With HSE06, we obtain for an iron dopant on a magnesium site (FeMg) in periclase (MgO) (charge 0, spin 2, about C2h symmetry, nucleus: O with 5 Mg at 2.10 to 2.12 Å and 1 Fe at 2.12 Å, 2.12 Å from the atom with the most spin, mean of 2 alike) an a_iso(¹⁷O) of -9.73 MHz, a ¹⁷O anisotropic hfi parameter (A∥ − a)/2 of -1.69 MHz, a nuclear quadrupole coupling constant of ¹⁷O of -0.79 MHz, an EFG asymmetry parameter η of 0.25, a site spin magnetisation (Voronoi-cell integration) of 0.058 electrons and a s-projected spin magnetization within the atom's PAW sphere of 0.005 electrons.